Computed values

- a-Al2O3/a-SiO2 interface with a nearby oxygen vacancy, site in the amorphous Al2O3 film, 1.2 Å off interface 1, CN = 3 (Al): TASK (remark: one site in one model; shallow levels aren't counted; a nearby site is lower; a lower state of another sort isn't counted; includes a wider rearrangement of the stack; a lower structure may be missing) lowest-formation-energy charge state with the Fermi level at the valence band edge of amorphous Al2O3 2 e, stable charge state at the CBM of amorphous Al2O3 0.00 e